Calculated properties

At the DFT-LDA level, the (001) surface of SrIrSi [P213] (9.7 Å film) shows a density of states within about 0.2 eV of the Fermi energy of 0.418 states/eV per atom.
At the v2-sregTM level, a freestanding sheet of MoVSe₂Te₂ [Pm, monoclinic] (3 ML) shows a density of states within about 0.2 eV of the Fermi energy of 0.491 states/eV per atom, an electron spin polarization in an energy window around EF of -30.34 % and a max. atomic spin moment ms of 0.775 μ_B.
At the PBEsol+SOC level, the (101) surface of CeRuAsO [P4/nmm] (3.6 Å film) shows a density of states within about 0.2 eV of the Fermi energy of 1.794 states/eV per atom and a max. atomic spin moment ms of 0.034 μ_B.
According to DFT-LDA, a (010)-oriented surface of NbMoAl₆ [C2/m, monoclinic] (9.7-Å-thick slab) has a density of states within about 0.2 eV of the Fermi energy of 0.339 states/eV per atom and a max. atomic spin moment ms of 0.001 μ_B.
At the AM05 level, BaAu₃Ge [I4mm, tetragonal] shows a density of states within about 0.2 eV of the Fermi energy of 0.421 states/eV per atom.
According to r2SCAN+rVV10, a (001)-oriented surface of Sn₃Se₄ [C2/m, monoclinic] (18.6-Å-thick slab) has a density of states within about 0.2 eV of the Fermi energy of 0.362 states/eV per atom.
According to r2SCAN meta-GGA, the (10-10) surface of SrMgAg2Zn2 [P-3m1] (11.7 Å film) (remark: doubtful) has a density of states within about 0.2 eV of the Fermi energy of 0.417 states/eV per atom.
At the SOGGA level, a (100) slab of Hf₄TiC₅ (parent-cubic {310} orientation, with a thickness of about 7 Å) shows a density of states within about 0.2 eV of the Fermi energy of 0.124 states/eV per atom.
At the GGA-PBEsol level, the (001) surface of PdIn [P213] (10.4 Å film) (remark: doubtful) shows a density of states within about 0.2 eV of the Fermi energy of 0.345 states/eV per atom.
According to r2SCAN+SOC, a (112̄0)-oriented surface of YCuSi [P6̄m2, hexagonal] (12.2-Å-thick slab) has a density of states within about 0.2 eV of the Fermi energy of 0.533 states/eV per atom.
At the GGA-PBEsol level, a (100)-oriented surface of RbO₈ [C2/m, monoclinic] (14.0-Å-thick slab) shows a density of states within about 0.2 eV of the Fermi energy of 0.418 states/eV per atom.
According to HSE06 hybrid DFT, a (001)-oriented surface of YRu₄Sn₆ [I4̄2m, tetragonal] (9.8-Å-thick slab) has a density of states within about 0.2 eV of the Fermi energy of 0.429 states/eV per atom.
According to r2SCAN meta-GGA, a (112̄0)-oriented surface of BaSrPd₂P₂ [P3̄m1, trigonal] (4.1-Å-thick slab) has a density of states within about 0.2 eV of the Fermi energy of 0.375 states/eV per atom.
At the HSE06 hybrid DFT level, the (100) surface of MgTiIrPt [I-4m2] (10.3 Å film) shows a density of states within about 0.2 eV of the Fermi energy of 0.562 states/eV per atom.
At the r2SCAN+SOC level, a (100)-oriented surface of Ba₃Pd₂Ga₂ [Immm, orthorhombic] (8.7-Å-thick slab) shows a density of states within about 0.2 eV of the Fermi energy of 0.731 states/eV per atom.
According to r2SCAN+rVV10, the (11-20) surface of Zr2TiNbN4 [P-6m2] (7.6 Å film) has a density of states within about 0.2 eV of the Fermi energy of 0.460 states/eV per atom.
According to BEEF-vdW, a (111)-oriented surface of Nb₂Ru₆B [Fm3̄m, cubic] (13.6-Å-thick slab) has a density of states within about 0.2 eV of the Fermi energy of 0.972 states/eV per atom.
At the r2SCAN meta-GGA level, a (100)-oriented surface of Co₂WSi₂ [I4/mmm, tetragonal] (7.0-Å-thick slab) shows a density of states within about 0.2 eV of the Fermi energy of 0.729 states/eV per atom.
At the GGA-PBEsol level, a (112̄0)-oriented surface of Cr₂TaNbC₄ [R3̄m, rhombohedral] (4.6-Å-thick slab) shows a density of states within about 0.2 eV of the Fermi energy of 0.675 states/eV per atom, an electron spin polarization in an energy window around EF of 11.90 % and a max. atomic spin moment ms of 0.720 μ_B.
According to GGA-PBEsol, a (010)-oriented surface of Nb₈Fe [Fmmm, orthorhombic] (19.4-Å-thick slab) has a density of states within about 0.2 eV of the Fermi energy of 0.973 states/eV per atom.
According to HSE06 hybrid DFT, a (110)-oriented surface of Ta₂W₂VC₅ [I4/mmm, tetragonal] (4.4-Å-thick slab) has a density of states within about 0.2 eV of the Fermi energy of 0.397 states/eV per atom.
At the HSE06 hybrid DFT level, a (112̄0)-oriented surface of Hf₂ZrTiN₄ [R3̄m, rhombohedral] (4.7-Å-thick slab) shows a density of states within about 0.2 eV of the Fermi energy of 0.518 states/eV per atom.
At the GGA-PBEsol level, the (0001) surface of Fe6Co [R-3m] (17.0 Å film) shows a density of states within about 0.2 eV of the Fermi energy of 0.931 states/eV per atom, an electron spin polarization in an energy window around EF of 19.66 % and a max. atomic spin moment ms of 2.834 μ_B.
According to HSE06 hybrid DFT, Zr₂AuAg [P4mm, tetragonal] has a density of states within about 0.2 eV of the Fermi energy of 0.433 states/eV per atom and an average vF of 5.460 10⁵ m/s.
At the GGA-PBEsol level, a (001) slab of Sc₅Bi₄Se (roughly 15 angstroms thick, using the ordered phase's crystallographic axes, outermost bismuth atoms replaced by antimony) shows a density of states within about 0.2 eV of the Fermi energy of 0.276 states/eV per atom.
At the BLYP level, TiVGe [P4/nmm] shows a density of states within about 0.2 eV of the Fermi energy of 0.611 states/eV per atom.
At the GGA-PBEsol level, In2AlPAs2 [P-3m1] shows a density of states within about 0.2 eV of the Fermi energy of 0.493 states/eV per atom.
According to r2SCAN meta-GGA, a (010)-oriented surface of HfZr₃N₂ [Amm2, orthorhombic] (15.2-Å-thick slab) has a density of states within about 0.2 eV of the Fermi energy of 0.580 states/eV per atom.
At the GGA-PBEsol level, the (101) surface of Y3Ru2Ni [P4/mmm] (9.6 Å film) shows a density of states within about 0.2 eV of the Fermi energy of 0.725 states/eV per atom.
According to HISS, CrPtNi₃ [C2/m, monoclinic] has a density of states within about 0.2 eV of the Fermi energy of 0.637 states/eV per atom.
According to HSE06 hybrid DFT, a (110)-oriented surface of Zr₃Ni₂Si₄ [C2/m, monoclinic] (10.8-Å-thick slab) has a density of states within about 0.2 eV of the Fermi energy of 0.249 states/eV per atom.
According to GGA-PBEsol, a (001)-oriented surface of BaCaPt [P4/nmm, tetragonal] (16.1-Å-thick slab) has a density of states within about 0.2 eV of the Fermi energy of 0.393 states/eV per atom.